NiAs-type PtSn, Fe_Pt, 1-in-16 replacement by PET-OMat-S (machine-learned potential) → substitution energy 1.49 eV
Ga2GeO5 in Pnnm, Fe substituting for Ge, 1 in 4 by HSE06 hybrid DFT (remark: doubtful: it includes the strain energy of another functional's geometry) → substitution energy 2.77 eV